DFT results

r2SCAN + spin-orbit coupling gives NaCuHfS$_{3}$ (sodium copper hafnium sulfide) [P2$_{1}$/m] a SOC-induced valence-band spin splitting of 0.00 meV, an α (VB spin splitting) of 0.00 eV Å, a conduction-electron spin splitting of 0.00 meV and a k-linear conduction-band spin-splitting coefficient of 0.00 eV Å.
r2SCAN + spin-orbit coupling predicts that C$_{12}$H$_{8}$B$_{2}$Br$_{2}$O$_{2}$ [P2$_{1}$/c] has a SOC-induced valence-band spin splitting of 0.00 meV, an α (VB spin splitting) of 0.00 eV Å, a conduction-electron spin splitting of 0.00 meV and a k-linear conduction-band spin-splitting coefficient of 0.00 eV Å.
r2SCAN + spin-orbit coupling gives Na2TlInO4 [P2/m] a SOC-induced valence-band spin splitting of 0.00 meV, an α (VB spin splitting) of 0.00 eV Å, a conduction-electron spin splitting of 0.00 meV and a k-linear conduction-band spin-splitting coefficient of 0.00 eV Å.
r2SCAN + spin-orbit coupling predicts that Ga$_{2}$HfBr$_{6}$ (gallium hafnium bromide) [P-31m] has a SOC-induced valence-band spin splitting of 0.00 meV, an α (VB spin splitting) of 0.00 eV Å, a conduction-electron spin splitting of 0.00 meV and a k-linear conduction-band spin-splitting coefficient of 0.00 eV Å.
r2SCAN + spin-orbit coupling gives K2Ge3Te5 [C2/m] a SOC-induced valence-band spin splitting of 0.00 meV, an α (VB spin splitting) of 0.00 eV Å, a conduction-electron spin splitting of 0.00 meV and a k-linear conduction-band spin-splitting coefficient of 0.00 eV Å.
r2SCAN + spin-orbit coupling gives AuSbS3 [P21/c] a SOC-induced valence-band spin splitting of 0.00 meV, an α (VB spin splitting) of 0.00 eV Å, a conduction-electron spin splitting of 0.00 meV and a k-linear conduction-band spin-splitting coefficient of 0.00 eV Å.
r2SCAN + spin-orbit coupling gives Rb2Te2 [Pbam] a SOC-induced valence-band spin splitting of 0.00 meV, an α (VB spin splitting) of 0.00 eV Å, a conduction-electron spin splitting of 0.00 meV and a k-linear conduction-band spin-splitting coefficient of 0.00 eV Å.
r2SCAN + spin-orbit coupling predicts that C$_{6}$H$_{14}$N$_{8}$NiO$_{2}$ [P2$_{1}$/c] has a SOC-induced valence-band spin splitting of 0.00 meV, an α (VB spin splitting) of 0.00 eV Å, a conduction-electron spin splitting of 0.00 meV and a k-linear conduction-band spin-splitting coefficient of 0.00 eV Å.
r2SCAN + spin-orbit coupling predicts that Li2PbTa2O7 [I4/mmm] has a SOC-induced valence-band spin splitting of 0.00 meV, an α (VB spin splitting) of 0.00 eV Å, a conduction-electron spin splitting of 0.00 meV and a k-linear conduction-band spin-splitting coefficient of 0.00 eV Å.
r2SCAN + spin-orbit coupling predicts that BaGa(BO$_{3}$)F$_{2}$ [P6$_{3}$/m] has a SOC-induced valence-band spin splitting of 0.00 meV, an α (VB spin splitting) of 0.00 eV Å, a conduction-electron spin splitting of 0.00 meV and a k-linear conduction-band spin-splitting coefficient of 0.00 eV Å.
r2SCAN + spin-orbit coupling predicts that BiF$_{3}$ (bismuth fluoride) [Cmcm] has a SOC-induced valence-band spin splitting of 0.00 meV, an α (VB spin splitting) of 0.00 eV Å, a conduction-electron spin splitting of 0.00 meV and a k-linear conduction-band spin-splitting coefficient of 0.00 eV Å.
r2SCAN + spin-orbit coupling predicts that PdPt3S4 [P42/m] has a SOC-induced valence-band spin splitting of 0.00 meV, an α (VB spin splitting) of 0.00 eV Å, a conduction-electron spin splitting of 0.00 meV and a k-linear conduction-band spin-splitting coefficient of 0.00 eV Å.